## edgarbaileyite (Hg6Si2O7)
HSE06@PBE results
calculated minimum direct band gap: 2.553 eV

## PbSrHfSnO6 (Pmmm, no. 47), pressure: 6 GPa
vdW-DF-cx results
calculated minimum direct band gap: 3.372 eV

## H2InCrO4 (Pm, no. 6)
AM05 results
magnetic moment per atom: 0.38 Bohr magnetons per atom

## ordered Ga0.5Al0.5P (P-4m2, no. 115)
GFN1-xTB (tight binding) results
volume per atom: 21.9 A^3/atom

## TaVC (P3m1, no. 156)
r²SCAN results
ΔE_f: -0.61 eV/atom

## CoNiGe2 (Pmn2_1, no. 31)
PBE results
mass per unit volume: 8.097 g cm⁻³
nearest-neighbor distance averaged over all atoms: 2.343 Å
unit-cell edge length a: 3.406 Å
unit-cell edge length b: 5.318 Å
cell parameter along the c axis: 5.954 Å
average of the 8 shortest interatomic distances from the Ge site: 2.524 Å

## MnVBiSb (P3m1, no. 156), pressure: 2 GPa
PBEsol results
magnetic moment per atom: 1.09 Bohr magnetons per atom

## ordered CuAl0.5Ga0.5O2 (P-3m1, no. 164), -1% (0001) biaxial strain
TPSS results
electron effective mass m*: 0.53 m0

## Ta2Nb3VN6 (P3m1, no. 156), +1% uniaxial deformation along [1-100]
PBEsol results
E_strain: 1.533 meV atom⁻¹
σ_uniaxial (tensile > 0): 5.065 GPa

## TiWO5 (Amm2, no. 38)
PBE results
density of states within about 0.2 eV of the Fermi energy: 0.089 states/eV per atom

## Cu6TeSe5 (P3m1, no. 156), +1% (0001) biaxial strain
PBE results
volume per atom: 21.4 A^3/atom

## CaAgGaSb2 (P3m1), +0.5% biaxial strain in the (10-10) plane
SevenNet-0 (machine-learned potential) results
volume per atom: 27.9 A^3/atom

## Hf5NbC6 (C2/m, no. 12), +1.2% (001) biaxial strain
r²SCAN results
unit-cell edge length a: 5.705 Å
unit-cell edge length b: 9.886 Å
cell parameter along the c axis: 5.618 Å
mass per unit volume: 11.78 g cm⁻³
nearest-neighbor distance averaged over all atoms: 2.300 Å
shortest Hf–X distance (X in the first shell): 2.313 Å

## Hf2RhGa (Pmmm, no. 47)
PET-OMat-S (machine-learned potential) results
lowest optical phonon frequency at Γ (imaginary shown as negative): 75.38 cm⁻¹

## Fe13Pt3 (P4/mmm, no. 123)
PBEsol results
calculated energy gap: 0.00 eV

## CoNi2Sn6 (I4/mmm, no. 139)
PBEsol results
density of states within about 0.2 eV of the Fermi energy: 0.405 states/eV per atom